Computed values

Crystal & System & Theory & Remark & Electronic reaction energy [eV] & Reaction free energy with each gas at 1 bar (200 °C) [eV] & Reaction free energy with each gas at 1 bar (300 °C) [eV] & Reaction free energy with each gas at 1 bar (400 °C) [eV] \\
\hline
Co(CO)4(g) + 2 SiH3CH3(g) → CoSi2(s) + 4 CO(g) + 2 H2(g) + 2 CH4(g) & - & optB88-vdW//rev-vdW-DF2 & this method missed its lab check, putting depositions too far uphill & 0.35 & -2.55 & -3.12 & -3.68 \\
the reaction 1/2 [Cu(Me-amd)]2(g) + 7/6 [AlCl3]2(g) + 7/2 H2(g) → CuAl2(s) + 1/3 AlH2(Me-amd)(g) + 2/3 CH3CHNCH3(g) + 2/3 HCN(g) + 7 HCl(g) & Me-amd: N,N'-dimethylacetamidinate & RPBE//rev-vdW-DF2 & this method missed its lab check, putting depositions too far uphill & 7.66 & 4.78 & 4.22 & 3.67 \\